Relaxed structures from a DFT study of interstitial Pt in MgZnSe2 (P-4m2)

They can include metastable forms and reference structures, such as a clean host or a free molecule. Learned potentials proposed many of the starting structures, and made any amorphous part.

A periodic cell (Mg24PtSe48Zn24, charge +1, net moment 1 μB), relaxed in r2SCAN+rVV10:
97
Lattice="0 8.1612 11.6317 8.1612 -12.2419 0 8.1612 12.2419 0" pbc="T T T"
Mg 8.168 -4.101 0.02
Mg 4.028 0.001 0.04
Se 8.038 -10.267 1.509
Se 8.157 -6.166 1.532
Se 4.149 -2.07 1.519
Se 8.171 -2.047 1.519
Se 12.202 -2.036 1.511
Se 12.197 2.043 1.502
Se 4.149 2.077 1.511
Se 8.165 2.057 1.502
Se 4.078 6.13 1.527
Se 12.238 6.115 1.527
Se 8.16 6.164 1.522
Se 8.048 10.261 1.525
Pt 9.133 12.252 2.736
Zn 6.112 -6.132 2.907
Zn 10.202 -6.088 2.895
Zn 6.175 -2.068 2.929
Zn 10.189 -2.038 2.907
Zn 10.178 2.047 2.896
Zn 14.156 2.04 2.941
Zn 6.173 2.083 2.92
Zn 2.163 2.23 2.864
Zn 6.116 6.133 2.899
Zn 10.2 6.091 2.894
Zn 10.332 10.03 2.883
Zn 6 10.205 2.948
Se 6.122 -4.1 4.297
Se 10.196 -4.072 4.29
Se 6.205 0.009 4.256
Se 10.22 0.007 4.271
Se 14.223 0.004 4.321
Se 2.03 4.12 4.312
Se 6.125 4.105 4.295
Se 10.184 4.073 4.288
Se 14.258 4.073 4.291
Se 10.188 8.123 4.312
Se 6.105 8.165 4.288
Se 10.33 12.233 4.736
Mg 8.163 -4.08 5.823
Mg 8.219 0 5.819
Mg 4.097 4.096 5.826
Mg 8.158 4.083 5.834
Mg 12.216 4.069 5.82
Mg 16.287 4.08 5.819
Mg 12.253 8.143 5.827
Mg 4.069 8.163 5.82
Mg 8.126 8.162 5.83
Mg 12.197 0.003 5.861
Mg 8.054 12.242 5.91
Mg 4.402 0.012 5.994
Se 8.153 -6.123 7.338
Se 8.154 -2.039 7.347
Se 8.164 2.032 7.349
Se 4.08 6.129 7.346
Se 12.214 6.105 7.342
Se 12.236 2.047 7.364
Se 4.102 2.083 7.389
Se 8.141 6.124 7.35
Se 4.075 10.192 7.353
Se 8.122 10.178 7.373
Se 12.24 10.173 7.371
Se 8.142 14.313 7.366
Zn 6.126 -2.049 8.739
Zn 10.2 -2.044 8.713
Zn 10.196 2.043 8.738
Zn 2.038 6.12 8.703
Zn 6.109 6.13 8.745
Zn 10.178 6.114 8.733
Zn 14.262 6.093 8.696
Zn 10.175 10.206 8.732
Zn 6.11 14.295 8.744
Zn 10.19 14.283 8.728
Zn 6.151 2.055 8.76
Zn 6.094 10.184 8.761
Se 6.128 -0.01 10.122
Se 10.222 -0.014 10.104
Se 2.064 4.094 10.1
Se 6.143 4.087 10.122
Se 10.193 4.074 10.115
Se 14.287 4.093 10.129
Se 14.214 8.138 10.064
Se 2.037 8.156 10.091
Se 6.071 8.154 10.14
Se 10.17 8.162 10.099
Se 6.134 12.251 10.101
Se 10.196 12.25 10.098
Mg 8.109 -4.089 11.493
Mg 8.191 0.003 11.594
Mg 4.102 4.054 11.62
Mg 12.231 4.082 11.628
Mg 8.132 8.161 11.628
Mg 12.2 8.161 11.621
Mg 12.23 12.249 11.621
Mg 4.105 12.278 11.612
Mg 8.162 12.27 11.629
Mg 8.193 16.324 11.591

A periodic cell (Mg24PtSe48Zn24, charge +3, net moment 1 μB), relaxed in r2SCAN+rVV10:
97
Lattice="0 8.1612 11.6317 8.1612 -12.2419 0 8.1612 12.2419 0" pbc="T T T"
Mg 8.174 -8.178 0.006
Mg 4.086 -4.073 0
Mg 8.196 -4.042 0.03
Mg 8.193 -0.057 0.024
Mg 4.085 4.012 0.023
Mg 8.16 4.07 0.002
Mg 12.251 4.107 0.03
Mg 8.13 8.211 0.022
Mg 8.134 12.185 0.017
Mg 12.25 -4.264 0.27
Mg 12.251 0.175 0.269
Se 8.155 -10.236 1.5
Se 8.208 -6.117 1.496
Se 4.086 -2.042 1.532
Se 12.248 -2.044 1.535
Se 4.093 1.986 1.531
Se 8.186 2.012 1.498
Se 8.134 6.133 1.486
Se 12.251 6.143 1.53
Se 8.154 -2.047 1.558
Se 4.092 5.964 1.647
Se 8.175 10.2 1.558
Se 12.253 2.167 1.679
Zn 6.153 -6.107 2.861
Zn 6.092 -2.026 2.936
Zn 2.049 2.003 2.884
Zn 6.138 2.001 2.887
Zn 10.187 6.144 2.855
Zn 10.235 10.225 2.925
Zn 10.172 -6.169 2.965
Zn 10.135 -2.038 2.955
Zn 10.146 2.05 2.961
Zn 14.358 2.048 2.97
Zn 6.176 6.07 2.959
Zn 6.197 10.202 2.966
Se 6.16 -4.091 4.267
Se 10.249 -4.085 4.279
Se 2.019 0.004 4.313
Se 6.153 -0.001 4.316
Se 10.192 -0.01 4.315
Se 2.06 4.022 4.293
Se 6.129 4.023 4.292
Se 10.162 4.12 4.274
Se 14.344 4.115 4.279
Se 6.094 8.151 4.281
Se 10.177 8.158 4.261
Se 6.139 12.231 4.322
Mg 12.25 4.023 5.681
Mg 12.246 8.218 5.695
Mg 8.197 -4.04 5.77
Mg 12.242 -0.06 5.809
Mg 4.083 0.05 5.787
Mg 0.042 4.025 5.802
Mg 8.149 4.027 5.801
Mg 4.093 4.053 5.824
Mg 8.146 8.205 5.771
Mg 8.165 -0.007 5.88
Mg 4.09 8.15 5.854
Mg 8.173 12.225 5.879
Se 12.256 6.116 7.21
Se 8.31 -6.12 7.254
Se 12.245 2.043 7.27
Se 8.047 6.123 7.252
Se 12.244 10.199 7.275
Se 8.159 -2.078 7.397
Se 4.091 2.033 7.379
Se 8.196 2.057 7.411
Se 4.09 6.096 7.354
Se 4.093 10.186 7.374
Se 8.192 10.161 7.404
Se 8.15 14.291 7.407
Zn 10.076 6.112 8.425
Zn 14.437 6.121 8.414
Zn 6.067 -1.962 8.64
Zn 6.062 14.197 8.647
Zn 10.282 1.98 8.678
Zn 10.277 10.245 8.676
Zn 10.222 -2.04 8.755
Zn 6.123 2.022 8.755
Zn 2.106 6.108 8.782
Zn 6.083 6.108 8.767
Zn 6.128 10.201 8.751
Zn 10.221 14.25 8.758
Se 6.121 -0.045 10.129
Se 10.223 0.021 10.123
Se 6.17 4.068 10.127
Se 10.387 4.228 10.096
Se 14.109 4.239 10.09
Se 10.387 8.001 10.098
Se 14.11 8.001 10.091
Se 2.009 8.156 10.127
Se 6.17 8.154 10.12
Se 10.219 12.19 10.134
Se 6.111 12.266 10.121
Se 10.165 16.302 10.13
Pt 12.252 6.117 10.166
Mg 4.089 8.138 11.624

A periodic cell (Mg12PtSe24Zn12, charge +2), relaxed in r2SCAN+rVV10 with forces of up to 0.24 eV/Å left:
49
Lattice="-4.0806 -8.1612 -5.8158 4.0806 -8.1612 5.8158 -8.1612 4.0806 5.8158" pbc="T T T"
Zn -6.172 -5.793 -3.111
Zn -2.066 -10.205 -2.863
Zn -2.054 -6.147 -2.856
Se -2.067 -12.226 -1.464
Se -6.102 -8.438 -1.543
Se -2.089 -8.182 -1.496
Se -2.069 -4.089 -1.545
Se -6.15 -4.105 -1.436
Mg -0.06 -8.194 0.027
Mg -4.06 -4.133 -0.012
Mg -0.016 -12.261 0.063
Mg -4.095 -12.183 0.067
Mg -4.088 -8.231 0.052
Mg -8.173 -4.141 0.115
Se 0.092 -2.055 1.421
Se -4.17 -6.15 1.536
Se -0.078 -6.096 1.523
Se -4.147 -2.072 1.454
Se -0.026 -14.328 1.575
Se -0.015 -10.21 1.571
Se -8.189 -6.212 1.576
Se -8.208 -2.078 1.559
Se -3.994 -10.203 1.663
Zn -2.013 -2.068 2.54
Zn -2.13 -6.434 2.734
Zn 2.023 -10.216 2.908
Zn -6.148 -2.085 2.881
Zn -1.968 -10.207 3.025
Zn -6.177 -6.193 2.959
Zn 1.777 -6.101 3.071
Zn -5.927 -10.211 3.157
Se -6.241 -4.108 4.249
Se -6.194 -0.031 4.202
Se 2.035 -8.176 4.291
Se -2.013 -3.875 4.26
Se -6.071 -12.3 4.365
Se -2.057 -8.151 4.385
Se -6.107 -8.145 4.411
Mg -4.224 -4.254 5.672
Mg -8.19 -0.009 5.749
Mg -4.217 0.119 5.684
Mg -8.158 -12.223 5.789
Mg 0.028 -8.161 5.823
Pt -2.792 -2.078 5.833
Mg -4.088 -8.172 5.931
Se -0.052 -6.122 7.338
Se -4.092 -6.087 7.37
Se -4.059 -2.038 7.771
Zn -2.072 -6.099 8.739

A periodic cell (Mg24PtSe48Zn24, charge +1, net moment 1 μB), relaxed in r2SCAN+rVV10:
97
Lattice="0 8.1612 11.6317 8.1612 -12.2419 0 8.1612 12.2419 0" pbc="T T T"
Mg 8.177 -0.012 0.018
Mg 4.02 4.076 0.044
Mg 8.14 4.085 0.003
Se 8.082 -10.15 1.534
Se 7.994 -6.198 1.457
Se 8.168 -2.064 1.536
Se 4.077 -2.045 1.526
Se 12.25 -2.019 1.522
Se 4.132 2.013 1.529
Se 8.175 2.039 1.522
Se 12.208 2.047 1.515
Se 8.183 6.144 1.506
Se 12.188 6.119 1.507
Se 4.19 6.164 1.495
Se 8.164 10.249 1.515
Pt 9.141 -8.043 2.721
Zn 5.999 -6.128 2.933
Zn 10.405 -5.922 2.886
Zn 6.114 -2.051 2.904
Zn 10.216 -1.98 2.89
Zn 2.135 1.886 2.875
Zn 6.171 2.015 2.925
Zn 10.192 2.048 2.914
Zn 14.179 2.039 2.942
Zn 10.184 6.125 2.916
Zn 6.202 6.168 2.927
Zn 6.125 10.222 2.896
Zn 10.2 10.176 2.894
Se 6.101 -4.089 4.286
Se 10.21 -4.02 4.31
Se 6.118 -0.017 4.293
Se 10.194 0.017 4.302
Se 14.275 0.005 4.295
Se 6.198 4.089 4.258
Se 10.212 4.086 4.288
Se 14.227 4.078 4.319
Se 6.138 8.193 4.293
Se 10.179 8.162 4.29
Se 10.19 12.204 4.313
Se 2.156 3.911 4.722
Mg 8.137 -4.093 5.804
Mg 4.086 0 5.823
Mg 8.152 -0.002 5.824
Mg 12.237 0.004 5.821
Mg 8.204 4.08 5.826
Mg 4.109 8.177 5.828
Mg 8.161 8.169 5.84
Mg 12.219 8.157 5.807
Mg 8.139 12.246 5.837
Mg 12.203 4.085 5.861
Mg 16.214 4.064 5.914
Mg 4.382 4.089 5.981
Se 8.153 -2.054 7.325
Se 8.152 2.038 7.346
Se 4.091 10.209 7.344
Se 12.21 10.191 7.323
Se 8.159 -6.102 7.359
Se 4.081 2.014 7.38
Se 12.241 2.034 7.356
Se 8.172 6.117 7.352
Se 12.24 6.137 7.354
Se 4.112 6.161 7.382
Se 8.15 10.207 7.356
Se 8.126 14.254 7.391
Zn 6.092 -2.07 8.677
Zn 10.2 -2.041 8.691
Zn 6.129 2.03 8.746
Zn 10.199 2.032 8.706
Zn 2.042 6.114 8.726
Zn 10.205 6.13 8.734
Zn 14.276 6.128 8.733
Zn 6.118 10.213 8.748
Zn 10.189 10.202 8.733
Zn 10.178 14.286 8.748
Zn 6.159 6.127 8.762
Zn 6.093 14.257 8.771
Se 6.046 -0.037 10.052
Se 10.199 -0.009 10.084
Se 2.052 4.09 10.107
Se 6.149 4.066 10.133
Se 10.237 4.069 10.098
Se 14.307 4.091 10.099
Se 2.068 8.173 10.092
Se 6.147 8.164 10.121
Se 10.204 8.161 10.112
Se 14.284 8.172 10.106
Se 10.175 12.239 10.107
Se 6.074 12.23 10.154
Mg 8.106 -0.022 11.478
Mg 8.187 -4.075 11.572
Mg 4.089 4.083 11.629
Mg 8.221 4.096 11.606
Mg 12.278 4.126 11.61
Mg 4.103 8.143 11.624
Mg 12.243 8.173 11.624
Mg 12.208 12.243 11.624
Mg 8.174 16.356 11.63

A periodic cell (Mg12PtSe24Zn12, charge +3, net moment 1 μB), relaxed in HSE06:
49
Lattice="-4.0806 -8.1612 -5.8158 4.0806 -8.1612 5.8158 -8.1612 4.0806 5.8158" pbc="T T T"
Zn -2.163 -6.215 -2.996
Zn -6.005 -6.139 -2.864
Se -2.023 -12.268 -1.566
Se -2.247 -3.935 -1.557
Se -6.175 -8.161 -1.504
Se -2.067 -8.169 -1.545
Se -5.906 -3.918 -1.452
Mg -4.104 -8.216 -0.05
Mg -0.061 -4.002 -0.033
Mg -0.054 -0.105 -0.023
Mg -8.148 -4.023 0.062
Mg -4.037 -4.322 0.319
Se -0.056 -14.331 1.432
Se 0.031 -10.214 1.427
Se -0.02 -6.11 1.403
Se -4.203 -10.242 1.466
Se -8.101 -6.12 1.491
Se -4.079 -2.07 1.516
Se 0.016 -2.055 1.541
Se -8.208 -2.02 1.605
Se -4.015 -6.362 1.683
Zn -2.165 -10.219 2.619
Zn -6.135 -6.181 2.943
Zn -10.143 -6.124 2.86
Zn -1.906 -6.14 2.895
Zn -1.965 -2.045 2.938
Zn -6.176 -10.234 2.973
Zn -6.183 -2.053 2.96
Se -1.79 -8.359 4.328
Se 1.84 -8.357 4.252
Se -6.046 -8.2 4.323
Se -6.072 -4.115 4.266
Se -2.015 -4.125 4.264
Se -6.157 -0.02 4.313
Se -6.123 -12.242 4.367
Pt 0.02 -10.226 4.362
Mg -8.134 -8.24 5.731
Mg -8.148 -4.039 5.699
Mg -3.998 -8.278 5.797
Mg -4.044 -4.071 5.777
Mg 0.027 -4.094 5.755
Mg -4.127 -0.043 5.866
Mg 0.065 -7.975 6.141
Se -3.873 -6.164 7.219
Se -4.104 -2.11 7.38
Se 0.069 -5.934 7.513
Zn -5.913 -6.153 8.395
Zn -6.197 -1.974 8.6
Zn -1.998 -6.111 8.839

A periodic cell (Mg12PtSe24Zn12, charge +2), relaxed in HSE06 with forces of up to 0.14 eV/Å left:
49
Lattice="-4.0806 -8.1612 -5.8158 4.0806 -8.1612 5.8158 -8.1612 4.0806 5.8158" pbc="T T T"
Se -3.825 -6.353 -4.242
Zn -6.077 -6.245 -2.936
Zn -1.965 -6.079 -2.467
Zn -1.99 -10.193 -2.421
Se -5.99 -4.149 -1.648
Se -1.953 -12.333 -1.377
Se -6.168 -8.126 -1.418
Se -1.961 -3.959 -1.377
Se -2.014 -8.117 -1.119
Mg -8.161 -4.108 -0.407
Mg -4.08 -4.069 0.039
Mg -4.188 -8.131 0.173
Mg 0.108 -8.12 0.252
Se 0.054 -10.3 1.533
Se -4.06 -10.24 1.508
Se -8.386 -5.906 1.508
Se -8.378 -2.262 1.476
Se -4.092 -2.024 1.531
Se -4.172 -6.057 1.593
Se -0.024 -5.985 1.598
Pt -10.186 -4.087 1.552
Se 0.233 -1.814 1.623
Zn -6.175 -10.182 2.725
Zn -2.011 -10.212 2.861
Zn -2.1 -6.11 2.944
Zn -6.21 -6.01 2.941
Zn -6.145 -2.133 2.893
Zn -2.09 -1.937 2.972
Se -6.15 -12.296 3.964
Se -6.199 -8.168 4.14
Se -6.204 -0.013 4.141
Se 2.001 -8.178 4.183
Se -2.082 -8.203 4.277
Se -2.005 -4.024 4.257
Se -6.185 -4.054 4.356
Mg -4.201 -8.269 5.68
Mg -0.007 -8.213 5.739
Mg -4.256 0.089 5.745
Mg -4.06 -4.071 5.766
Mg -0.001 -4.102 5.821
Mg -8.014 -8.269 5.872
Mg -8.027 0.114 5.887
Se -4.092 -6.217 7.17
Se 0.108 -6.19 7.25
Se -4.153 -1.969 7.22
Zn -2.017 -6.21 8.476
Zn -6.044 -6.153 8.653
Zn -6.108 -2.004 8.697
Mg -4.062 -4.113 11.315

A periodic cell (Mg12PtSe24Zn12, charge +1, net moment 1 μB), relaxed in HSE06 with forces of up to 0.20 eV/Å left:
49
Lattice="-4.0806 -8.1612 -5.8158 4.0806 -8.1612 5.8158 -8.1612 4.0806 5.8158" pbc="T T T"
Pt -3.128 -8.154 -3.095
Zn -6.281 -6.112 -2.881
Se -2.025 -12.289 -1.467
Se -6.193 -8.167 -1.529
Se -6.209 -4.083 -1.515
Se -2.067 -4.033 -1.463
Se -1.931 -8.168 -1.114
Mg -8.247 -4.078 0.034
Mg -4.17 -4.09 -0.01
Mg -4.207 -8.165 0.054
Se -0.141 -14.364 1.516
Se -0.026 -10.28 1.542
Se -4.124 -10.223 1.514
Se -8.113 -6.144 1.512
Se -4.106 -6.106 1.513
Se 0.004 -6.056 1.53
Se -8.134 -1.999 1.493
Se -4.142 -2.04 1.481
Se -0.112 -1.966 1.51
Zn -6.145 -10.221 2.893
Zn -2.1 -10.217 2.902
Zn 2.024 -10.212 2.894
Zn -10.08 -6.304 2.893
Zn -6.098 -6.134 2.931
Zn -2.067 -6.125 2.878
Zn -6.126 -2.019 2.915
Zn -2.169 -2.042 2.912
Zn -10.099 -1.837 2.876
Se -2.054 -8.161 4.243
Se 1.954 -8.167 4.235
Se -6.148 -12.249 4.274
Se -6.105 -8.185 4.282
Se -6.071 -4.073 4.274
Se -2.041 -4.084 4.257
Se -6.13 0.023 4.279
Mg -8.098 -8.187 5.798
Mg -0.049 -8.163 5.791
Mg -4.061 -8.132 5.779
Mg -4.042 -4.081 5.804
Mg -0.037 -4.074 5.803
Mg -8.131 0.017 5.787
Mg -4.12 -0.024 5.825
Mg -7.875 -4.093 6.002
Se -4.12 -6.119 7.318
Se -0.078 -6.122 7.295
Se -4.101 -2.054 7.333
Zn -2.089 -6.112 8.694
Zn -6.121 -2.038 8.717
Mg -4.153 -4.083 11.483

A periodic cell (Mg12PtSe24Zn12), relaxed in HSE06 with forces of up to 0.19 eV/Å left:
49
Lattice="-4.0806 -8.1612 -5.8158 4.0806 -8.1612 5.8158 -8.1612 4.0806 5.8158" pbc="T T T"
Zn -6.205 -6.157 -2.828
Zn -2.042 -6.13 -2.403
Se -2.012 -12.236 -1.578
Se -6.12 -8.19 -1.483
Se -6.147 -4.113 -1.532
Se -2.025 -8.272 -1.361
Se -2.056 -3.986 -1.357
Mg -8.264 -4.086 -0.074
Mg -4.112 -8.192 0.072
Mg 0.055 -8.204 0.089
Mg 0.03 -4.053 0.082
Mg -4.17 -4.043 0.058
Se -0.321 -14.302 1.284
Se -7.768 -2.045 1.282
Se -4.067 -10.269 1.497
Se 0.004 -10.281 1.513
Se -8.178 -6.092 1.479
Se -4.063 -6.109 1.505
Se 0.026 -6.126 1.521
Se 0.016 -1.992 1.534
Se -4.066 -2.02 1.576
Zn -6.137 -10.248 2.81
Zn -6.129 -6.093 2.825
Zn -2.038 -10.235 2.895
Zn -10.189 -6.118 2.882
Zn -2.015 -6.131 2.893
Zn -2.012 -2.054 2.914
Zn -6.037 -2.049 3.055
Se -6.152 -12.307 4.146
Se -6.129 -8.171 4.136
Se -2.029 -8.172 4.239
Se 2.038 -8.222 4.243
Se -6.122 -4.127 4.316
Se -2.008 -4.1 4.288
Se -6.14 0.021 4.321
Mg -8.097 -8.168 5.727
Mg -4.135 -8.182 5.701
Mg 0.005 -8.208 5.775
Mg -4.054 -4.129 5.795
Mg 0.058 -4.132 5.782
Mg -4.094 0.002 5.829
Pt -6.083 -10.216 6.847
Se -4.114 -6.188 7.272
Se 0 -6.177 7.299
Se -4.108 -2.074 7.279
Zn -2.065 -6.2 8.609
Zn -6.123 -6.164 8.68
Zn -6.1 -2.07 8.735
Mg -4.042 -4.114 11.544

A periodic cell (Mg12PtSe24Zn12, charge -1, net moment 1 μB), relaxed in HSE06:
49
Lattice="-4.0806 -8.1612 -5.8158 4.0806 -8.1612 5.8158 -8.1612 4.0806 5.8158" pbc="T T T"
Zn -6.318 -6.13 -2.735
Se -2.035 -8.133 -1.554
Se -2.036 -4.131 -1.582
Se -2.023 -12.255 -1.504
Se -6.136 -8.213 -1.44
Se -6.205 -4.052 -1.444
Mg -4.067 -4.079 -0.062
Mg -4.043 -12.257 0.045
Mg -4.043 -8.183 0.013
Mg -0.032 -4.096 -0.01
Mg -8.329 -3.922 0.014
Mg -8.13 -8.164 0.135
Se -0.023 -10.223 1.504
Se -4.025 -6.095 1.478
Se -0.001 -6.14 1.523
Se -8.178 -6.024 1.487
Se -3.976 -2.076 1.528
Se 0.047 -2.043 1.506
Se -0.232 -14.29 1.639
Se -4.115 -10.213 1.557
Se -7.882 -2.041 1.689
Zn -10.17 -2.056 2.685
Zn -6.104 -5.942 2.774
Zn -2.054 -10.223 2.899
Zn 2.025 -10.232 2.893
Zn -10.173 -6.124 2.934
Zn -2.025 -6.148 2.94
Zn 2.04 -6.145 2.93
Zn -1.951 -2.056 2.919
Zn -6.129 -10.237 3.091
Zn -5.884 -2.065 3.078
Se -6.162 -12.488 4.16
Se -6.158 -7.976 4.153
Se -2.072 -8.194 4.314
Se 2.061 -8.2 4.293
Se -1.999 -4.098 4.326
Se -6.04 -4.107 4.391
Se -6.064 -0.028 4.405
Mg -8.104 -12.189 5.822
Pt -6.226 -10.204 5.808
Mg -4.203 -8.351 5.777
Mg -8.103 -8.23 5.824
Mg 0.011 -8.222 5.786
Mg -8.169 -4.098 5.797
Mg -4.003 -4.135 5.901
Se -4.142 -6.262 7.267
Se -0.034 -6.195 7.31
Se -4.059 -2.081 7.401
Zn -2.111 -6.359 8.6

A periodic cell (Mg12PtSe24Zn12, charge -2), relaxed in HSE06:
49
Lattice="-4.0806 -8.1612 -5.8158 4.0806 -8.1612 5.8158 -8.1612 4.0806 5.8158" pbc="T T T"
Zn -6.382 -6.124 -2.718
Se -2.032 -8.118 -1.563
Se -2.033 -4.139 -1.6
Se -2.002 -12.254 -1.493
Se -6.158 -8.216 -1.403
Se -6.25 -4.037 -1.417
Mg -4.072 -4.064 -0.093
Mg -4.039 -8.181 0.012
Mg -0.034 -4.087 -0.014
Mg -8.409 -3.838 0.007
Mg -4.025 -12.275 0.058
Mg -8.132 -8.153 0.189
Se -0.025 -10.228 1.496
Se -4.015 -6.07 1.451
Se 0.004 -6.141 1.526
Se -8.193 -5.962 1.455
Se -3.927 -2.081 1.53
Se 0.063 -2.03 1.509
Se -4.121 -10.219 1.558
Se -0.349 -14.278 1.697
Se -7.772 -2.03 1.739
Zn -10.159 -2.053 2.58
Zn -6.117 -5.888 2.741
Zn -2.056 -10.236 2.896
Zn -2.032 -6.156 2.938
Zn -10.153 -6.12 2.94
Zn 2.053 -6.149 2.939
Zn -1.922 -2.046 2.934
Zn -5.825 -2.056 3.109
Zn -6.113 -10.245 3.179
Se -6.188 -12.587 4.1
Se -6.17 -7.88 4.075
Se -2.086 -8.201 4.311
Se 2.08 -8.206 4.301
Se -1.985 -4.104 4.332
Se -6.008 -4.098 4.413
Se -6.045 -0.034 4.442
Mg -4.271 -8.437 5.746
Mg -8.048 -12.133 5.841
Pt -6.224 -10.201 5.807
Mg -8.042 -8.271 5.831
Mg 0.013 -8.238 5.772
Mg -8.16 -4.1 5.784
Mg -3.984 -4.156 5.929
Se -4.178 -6.323 7.219
Se -0.08 -6.226 7.295
Se -4.042 -2.093 7.423
Zn -2.167 -6.415 8.575
Zn -6.131 -6.151 8.7

A periodic cell (Mg12PtSe24Zn12, charge +4), relaxed in HSE06:
49
Lattice="-4.0806 -8.1612 -5.8158 4.0806 -8.1612 5.8158 -8.1612 4.0806 5.8158" pbc="T T T"
Zn -2.132 -6.296 -2.964
Zn -6.012 -6.175 -2.891
Se -6.2 -8.211 -1.573
Se -2.217 -3.934 -1.562
Se -1.996 -12.229 -1.479
Se -2.019 -8.207 -1.469
Se -5.913 -3.926 -1.464
Mg -4.136 -8.245 -0.088
Mg -0.034 -0.108 -0.011
Mg 0.023 -12.307 0.064
Mg -8.172 -4.048 0.066
Mg -4.023 -4.458 0.254
Se -4.076 -2.085 1.209
Se -0.003 -6.078 1.433
Se -0.024 -14.368 1.48
Se -4.314 -10.231 1.463
Se -8.093 -6.144 1.476
Se 0.101 -2.075 1.514
Se -8.235 -2.028 1.577
Se 0.032 -10.202 1.737
Se -4.046 -6.427 1.693
Zn -2.347 -10.232 2.696
Zn -1.901 -2.052 2.832
Zn -10.094 -6.13 2.892
Zn -1.934 -6.112 2.851
Zn -6.232 -2.078 2.911
Zn -6.245 -10.199 3.024
Zn -6.162 -6.191 2.956
Se -2.058 -4.089 4.194
Se -6.118 -0.041 4.238
Se -1.802 -8.36 4.317
Se 1.849 -8.359 4.257
Se -6.086 -4.109 4.254
Se -6.13 -12.238 4.361
Pt 0.026 -10.227 4.37
Se -6.104 -8.169 4.385
Mg -0.028 -4.047 5.718
Mg -4.022 -8.27 5.797
Mg -8.106 -4.038 5.8
Mg -4.054 -4.028 5.755
Mg -4.125 -0.061 5.841
Mg -8.156 0.066 5.755
Mg 0.059 -7.859 6.093
Se -3.805 -6.138 7.166
Se -4.131 -2.098 7.392
Se 0.082 -5.866 7.501
Zn -5.742 -6.149 8.465
Zn -6.187 -1.871 8.62
Zn -1.97 -6.094 8.827

A periodic cell (Mg12PtSe24Zn12, charge +2, net moment 2 μB), relaxed in HSE06:
49
Lattice="-4.0806 -8.1612 -5.8158 4.0806 -8.1612 5.8158 -8.1612 4.0806 5.8158" pbc="T T T"
Zn -6.12 -6.205 -2.913
Zn -2.032 -10.399 -2.75
Zn -2.012 -5.941 -2.759
Se -5.946 -4.102 -1.657
Se -2.049 -8.172 -1.565
Se -6.15 -8.167 -1.481
Se -1.997 -3.958 -1.466
Se -2.042 -12.373 -1.44
Mg -7.919 -4.08 -0.175
Mg -4.121 -8.184 0.019
Mg -4.046 -4.076 0.03
Se 0.092 -14.404 1.515
Se -4.097 -10.219 1.54
Se -0.009 -10.216 1.452
Se -4.1 -6.131 1.501
Se -0.043 -6.105 1.487
Se -8.228 -6.026 1.514
Pt -10.19 -4.088 1.469
Se -8.214 -2.124 1.502
Se -4.08 -2.026 1.515
Se 0.071 -1.948 1.541
Zn -6.115 -10.157 2.938
Zn -2.021 -10.164 2.86
Zn -6.097 -6.063 2.918
Zn -2.068 -6.131 2.905
Zn -6.092 -2.082 2.914
Zn -2.079 -2.011 2.942
Se 1.879 -8.169 4.202
Se -2.09 -8.17 4.288
Se -6.136 -8.118 4.269
Se -6.09 -4.071 4.311
Se -2.024 -4.074 4.26
Se -6.124 -0.035 4.278
Se -6.104 -12.237 4.437
Mg 3.871 -8.185 5.642
Mg -8.114 -8.206 5.818
Mg -4.12 -8.148 5.803
Mg -0.081 -8.144 5.827
Mg -8.123 -4.068 5.797
Mg -4.033 -4.071 5.821
Mg -0.043 -4.094 5.844
Mg -8.099 0.028 5.834
Mg -4.128 -0.005 5.831
Se -4.039 -6.119 7.348
Se -0.001 -6.121 7.369
Se -4.064 -2.036 7.362
Zn -6.133 -6.101 8.628
Zn -6.155 -2.062 8.647
Zn -2.026 -6.151 8.765

A periodic cell (Mg12PtSe24Zn12, charge +4), relaxed in DD-RSH-CAM:
49
Lattice="-4.0806 -8.1612 -5.8158 4.0806 -8.1612 5.8158 -8.1612 4.0806 5.8158" pbc="T T T"
Zn -2.133 -6.289 -2.962
Zn -6.008 -6.163 -2.885
Se -6.203 -8.206 -1.562
Se -1.995 -12.23 -1.464
Se -2.019 -8.205 -1.455
Se -2.225 -3.924 -1.546
Se -5.904 -3.912 -1.448
Mg -4.139 -8.245 -0.093
Mg -0.031 -0.109 -0.008
Mg 0.022 -12.305 0.069
Mg -8.174 -4.046 0.066
Mg -4.023 -4.465 0.26
Se -4.074 -2.084 1.185
Se -4.327 -10.23 1.441
Se -0.007 -6.077 1.415
Se -0.026 -14.369 1.464
Se -8.09 -6.142 1.456
Se 0.099 -2.076 1.501
Se -8.231 -2.029 1.564
Se 0.032 -10.202 1.744
Se -4.046 -6.434 1.682
Zn -2.359 -10.232 2.684
Zn 1.969 -5.961 2.81
Zn -1.903 -2.052 2.833
Zn -10.092 -6.129 2.891
Zn -1.931 -6.126 2.856
Zn -6.229 -2.081 2.912
Zn -6.252 -10.195 3.021
Zn -6.163 -6.193 2.958
Se -2.058 -4.095 4.202
Se -1.792 -8.374 4.333
Se 1.844 -8.37 4.273
Se -6.088 -4.113 4.274
Se -6.12 -0.041 4.251
Se -6.131 -12.235 4.374
Pt 0.028 -10.227 4.369
Se -6.105 -8.168 4.404
Mg -0.031 -4.045 5.714
Mg -4.02 -8.274 5.796
Mg -8.108 -4.04 5.805
Mg -4.049 -4.027 5.753
Mg -4.126 -0.061 5.84
Mg -8.155 0.066 5.755
Mg 0.06 -7.851 6.099
Se -3.791 -6.141 7.141
Se -4.137 -2.098 7.375
Se 0.085 -5.858 7.489
Zn -5.731 -6.15 8.452
Zn -1.968 -6.091 8.827
